Calculated properties

* trigonal Ba3 Mg1 Se9 Ta2 (P-3m1, No. 164): WC (remark: doubtful: it includes the strain energy of another functional's geometry) energy of formation -1.35 eV per atom
* rhombohedral Pd4 W1 (R-3m, No. 166): PET-OMat-S (machine-learned potential) energy of formation -0.03 eV per atom
* PdSBr (C2/m): r²SCAN+rVV10 energy of formation -0.51 eV per atom
* tetragonal Ba1 O6 Sb4 (P4/mmm, No. 123): SCAN+rVV10 energy of formation -1.43 eV per atom
* RbZn4As3 (P4/mmm): r2SCAN energy of formation -0.40 eV per atom
* tetragonal C1 Ge4 Pb4 Sn1 (I-4m2, No. 119): PBEsol energy of formation 0.55 eV per atom
* WSTe (Cm): rev-vdW-DF2 (remark: doubtful: it includes the strain energy of another functional's geometry) energy of formation -0.45 eV per atom
* monoclinic Ag1 F1 O2 Se1 (P2_1/m, No. 11): SevenNet-0 (machine-learned potential) energy of formation -0.87 eV per atom
* tetragonal Mo1 O4 Pb2 (I4/mmm, No. 139): r2SCAN energy of formation -1.51 eV per atom
* CrTiNbN3 (P3m1): PBEsol energy of formation -1.24 eV per atom
* Cd2InVAs4 (I-4): PBEsol energy of formation 0.02 eV per atom
* rhombohedral Al1 As2 La1 O6 (R-3, No. 148): r2SCAN energy of formation -2.38 eV per atom
* tetragonal As1 Ni6 Ta1 (P4/mmm, No. 123): r2SCAN energy of formation -0.22 eV per atom
* rhombohedral Pb4 S5 Sn1 (R-3m, No. 166): r2SCAN energy of formation -0.62 eV per atom
* trigonal C7 Ge2 Sn3 (P3m1, No. 156): revTPSS (remark: doubtful: it includes the strain energy of another functional's geometry) energy of formation 0.93 eV per atom
* rhombohedral Al1 In5 N4 P2 (R3, No. 146): HSE06 (remark: doubtful: it includes the strain energy of another functional's geometry) energy of formation -0.06 eV per atom
* monoclinic Ga1 In1 La1 Pd2 Sc1 (P2/m, No. 10): r²SCAN-L (remark: doubtful: it includes the strain energy of another functional's geometry) energy of formation -0.77 eV per atom
* orthorhombic Au1 Cu1 In1 (Imma, No. 74): PBEsol energy of formation -0.06 eV per atom
* hexagonal Al1 Pd2 (P6_3/mmc, No. 194): BEEF-vdW energy of formation -0.74 eV per atom
* Lu2Si2O7 (Fd-3m): r2SCAN energy of formation -3.40 eV per atom
* TaTi4S6Se4 (P3m1): BEEF-vdW (remark: doubtful: it includes the strain energy of another functional's geometry) energy of formation -1.18 eV per atom
* monoclinic Hf1 S1 Se7 Ti3 (Cm, No. 8): MACE-MPA-0 (machine-learned potential) (remark: doubtful: it includes the strain energy of another functional's geometry) energy of formation -1.20 eV per atom
* tetragonal Ag1 Rh8 (I4/mmm, No. 139): SevenNet-0 (machine-learned potential) (remark: doubtful: it relaxed to a cell whose proportions differ from the given one's by over 8%) energy of formation 0.13 eV per atom
* cubic Ba2 Fe1 O6 Ru1 (Fm-3m, No. 225): PBEsol (remark: doubtful) energy of formation -1.98 eV per atom